Computed values

At the DD-PBE0 on HSE06 geometries level, Re on Si's site in 4H-SiC in P63mc (4H polytype, charge 0, spin 1/2, on the hexagonal site of Si, about Cs symmetry, nucleus: Si with 4 C at 1.88 to 1.89 Å, 3.14 Å from the atom with the most spin, mean of 2 alike) (remark: a mean over unlike nuclei or directions) shows a Voronoi atomic spin population ρ of 0.007 electrons.